Task: estimate the HSE06 on r2SCAN+rVV10 geometries result for an unsupported (010) nanosheet comprising 2 cationic layers of orthorhombic Pca21-Hf0.5Zr0.5O2 (polar axis along c, alternating Hf and Zr planes, clean surfaces) (remark: not checked against measurements; the film left that phase as it relaxed, and what it became depends on the search; the k-mesh can miss a band edge).
Answer: ionization energy averaged over both surfaces 8.42 eV, E_vac − E_CBM averaged over both faces 3.36 eV and calculated band gap (counting any surface states) 5.06 eV

Q: What does HSE06 on r2SCAN+rVV10 geometries give for a substrate-free ZrO2 film 2 cation layers thick, cut parallel to the (110) plane of the tetragonal P42/nmc crystal (pristine surface, fixed symmetry, indexed using lattice parameters 3.6, 3.6 and 5.2 Å) (remark: not checked against measurements; keeps its phase only while its symmetry is held; the k-mesh can miss a band edge)?
A: The ionization energy averaged over both surfaces is 6.76 eV, the E_vac − E_CBM averaged over both faces is 3.29 eV and the calculated band gap (counting any surface states) is 3.47 eV.

Q: What does r2SCAN+rVV10 give for a free-standing (110) film of 8 cation layers cut from tetragonal (P42/nmc) HfO2 (indexed on a 3.6 × 3.6 × 5.2 Å cell, with 2 × (O replaced by 2 F) on each face per 26 Å² cell) (remark: not checked against measurements; it may have no barrier to the lower form; only metastable; the k-mesh can miss a band edge)?
A: The ionization energy (IE) on the side with the higher vacuum energy is 7.97 eV, the depth of the valence band maximum below the lower of the two surface vacuum levels is 7.94 eV, the electron affinity of the surface with the higher vacuum level is 2.94 eV, the EA (lower-vacuum-level face) is 2.91 eV and the calculated band gap (counting any surface states) is 5.03 eV.